CdHg5Te6 [P1], Zn substituting for Hg (site 3 of 5), 1 in 10 by DFT-PBEsol → energy of substitution -0.42 eV
Hg2Zn2S3Te [Pm], Ga_Zn defect (site 2 of 4), substituted fraction x = 1/8 by DFT-PBEsol → energy of substitution 0.72 eV
MgScNi [P31m], Co substituting for Ni (9-fold site), 1 in 9 by DFT (LDA) (remark: doubtful: it includes the strain energy of another functional's geometry) → energy of substitution 0.35 eV
Cu2TlInS4 [I-4], Sn_Tl defect, substituted fraction x = 1/4 by DFT-HSE06 (remark: doubtful: it includes the strain energy of another functional's geometry) → energy of substitution 0.33 eV